Simulation summary

Within r²SCAN, interstitially incorporated Co in amorphous Al<sub>2</sub>SiO<sub>5</sub> (net charge +2, mean of the cells) (remark: a learned potential made the glass) is found to have a Bader charge of Co at the migration saddle point of 1.34 e, a M<sub>tot</sub> (migration transition state) of 3 μ_B, a distance from Co to its nearest atom at the transition state of migration of 1.93 Å and a network deformation energy of the glass in the activated state of the diffusion hop of 2.71 eV. Within r²SCAN, Co hopping between interstitial positions in ZrSi<sub>2</sub> (zirconium silicide) (Cmcm) (with b the longest axis and c the shortest) is found to have a cobalt Bader net charge in the minimum-energy state of -1.28 e, a Co magnetic moment in the lowest-energy configuration of 0 μ_B, a relaxation volume Ω<sub>rel</sub> of the lowest-energy state of 7.6 Å^3 and a closest Co-Si contact in the lowest-energy structure of 2.20 Å.